compound; space group; method; calculated band gap [eV]; lab value
Mg3Zr2O7; Cmcm, no. 63; HSE06 hybrid DFT; 4.63; -
Ca7Zr(BO3)6; R-3, no. 148; HSE06 hybrid DFT; 6.19; -
BaGa2Te4; I422, no. 97; HSE06 hybrid DFT; 1.13; -
Al2SiS; I-42d, no. 122; HSE06 hybrid DFT; 1.74; -
KNa2YI6; R3; HSE06 hybrid DFT; 4.48; -
CdIn4Sb4S; Cm; G0W0 with spin-orbit coupling; 0.18; -
chalcopyrite CuBSe2; I-42d; DFT (PBEsol); 1.35; -
BaMnSnS4; Fdd2, no. 43; HSE06 hybrid DFT; 3.17; band gap 1.9 eV (orthorhombic)